Computed values

HSE06 on r2SCAN geometries gives an In atom (bonded to 6 O; 3.62 Å from the defect) at interstitial H (charge -1; as H on metal; nearest metals Zn at 1.7 Å, Ga at 1.7 Å, Ga at 3.1 Å, In at 3.4 Å and In at 3.4 Å) in amorphous InGaZnO<sub>4</sub> (a-InGaZnO<sub>4</sub>) (remark: such values missed their lab check, which had only other elements; a learned potential made the glass; usually not the lowest form at this charge; includes a lasting rearrangement of the glass) a ¹¹⁵In NQCC (C_Q) of 209 MHz.